DFT results

When an O atom (in CO2; bonded to C; accepting 2 H bonds from O) of reacted CO2 (turned into CHO3 (with OH from the slab, on Al)) on amorphous Al2O3 with 7.2 OH per nm² (coverage 0.90 per nm²) is calculated with HSE06 ΔSCF on r2SCAN+rVV10 geometries (remark: not checked against measurements; one small patch, and a learned potential made the glass; the surface is metastable, as it has a lower form; other products may be lower), the O 1s binding energy minus that of O bonded to C in gaseous CO2 is -4.12 eV.